First-principles data

## Y₄Rh₂Zn₅ [No. 10]
r2SCAN results
avg. Bader vol. (Y): 16.5 Å3
avg. Bader vol. (Rh): 23.9 Å3
avg. Bader vol. (Zn): 23.2 Å3

## Nb3GaC2 [P63/mmc]
r2SCAN results
avg. Bader vol. (Nb): 12.8 Å3
avg. Bader vol. (Ga): 19.1 Å3
avg. Bader vol. (C): 11.3 Å3

## RbNa₂SbBr₆ [No. 146]
r2SCAN+rVV10 results
avg. Bader vol. (Rb): 29.1 Å3
avg. Bader vol. (Na): 9.6 Å3
avg. Bader vol. (Sb): 21.2 Å3
avg. Bader vol. (Br): 42.4 Å3

## Na₃Sc₂SbTe₆ [No. 12]
r2SCAN+rVV10 results
avg. Bader vol. (Na): 10.1 Å3
avg. Bader vol. (Sc): 12.0 Å3
avg. Bader vol. (Sb): 23.9 Å3
avg. Bader vol. (Te): 45.7 Å3

## Cs₃(B₁₂H₁₂)Cl [No. 166]
r2SCAN results
avg. Bader vol. (Cs): 37.9 Å3
avg. Bader vol. (B): 6.7 Å3
avg. Bader vol. (H): 11.0 Å3
avg. Bader vol. (Cl): 39.6 Å3

## MnTa₂O₆ [No. 136]
r2SCAN+U results
avg. Bader vol. (Mn): 9.7 Å3
avg. Bader vol. (Ta): 9.0 Å3
avg. Bader vol. (O): 13.1 Å3

## Ti₂TaPtN [No. 123]
r2SCAN results
avg. Bader vol. (Ti): 9.6 Å3
avg. Bader vol. (Ta): 13.9 Å3
avg. Bader vol. (Pt): 26.6 Å3
avg. Bader vol. (N): 10.2 Å3

## Ca₃Mg₂Fe(CO₃)₆ [No. 2]
r2SCAN+U results
avg. Bader vol. (Ca): 11.9 Å3
avg. Bader vol. (Mg): 4.7 Å3
avg. Bader vol. (Fe): 9.6 Å3
avg. Bader vol. (C): 3.0 Å3
avg. Bader vol. (O): 13.9 Å3